- monoclinic Cu3Zr5Te12 (P2/m): r²SCAN ΔE_f -0.8 eV atom⁻¹
- triclinic Pb2HgBr6 (P-1): r²SCAN electron effective mass in the lightest direction 0.72 m_0, electron effective mass in the heaviest direction 3.26 m_0, DOS effective mass of electrons m_de 1.66 m_0, splitting between the lowest and next conduction bands at the conduction band minimum 1.12 eV, smallest vertical gap to the next band up among states near the conduction band edge 0.96 eV, hole effective mass in the lightest direction 1.60 m_0